Computed values

compound, functional, remark, work of separation [J/m²]
Ta (110) (Im-3m)/P2O5 (100) (Pnma) junction, r²SCAN+rVV10, this method failed a lab check: work of separation, 0.312